Simulation summary

crystal & symmetry & functional & remark & ΔHf [eV per atom] \\
\hline
AgPdSc₂ & Fm3̄m & PET-OMAD-S (machine-learned potential) & - & -0.60 \\
Ag₂CuPSe₄ & I4̄ & rev-vdW-DF2 & doubtful: it includes the strain energy of another functional's geometry & -0.07 \\
Cu2GaBTe2Se2 & C2 & DFT-PBEsol & - & -0.13 \\
cubic CaF₆Hf & - & DFT-r2SCAN & doubtful: two programs disagree under PBEsol & -4.19 \\
TaNbAs2 & Imm2 & rSCAN & doubtful: it includes the strain energy of another functional's geometry & -0.74 \\
Al₄HfNi₅ & P4/mmm & DFT-r2SCAN & - & -0.61 \\
Li2LaBiSe3S & Pm & rSCAN & doubtful: it includes the strain energy of another functional's geometry & -1.41 \\
AgCuGeHgSe₄ & I4̄ & optB86b-vdW & doubtful: it includes the strain energy of another functional's geometry & -0.17 \\
K2PtS2 & Cmc21 & SevenNet-0 (machine-learned potential) & - & -0.94 \\
HgMgO₃Zn & P2/m & DFT-HSE06 & - & -1.46 \\
Al₂BiNi₃ & P6̄m2 & DFT-HSE06 & - & -0.30 \\
N₂Ti₃W & Imma & vdW-DF3-opt2 & - & -1.20 \\
C₂NVZr₂ & P3̄m1 & DFT-r2SCAN & - & -1.18 \\
H₅InRb₂ & I4mm & RPA@r²SCAN & doubtful: it includes the strain energy of another functional's geometry & -0.08 \\
Al₂NbTi & Pmn2₁ & PET-OMAD-S (machine-learned potential) & - & -0.32 \\
PdPt3S4 & C2/m & DFT-HSE06 & - & -0.19 \\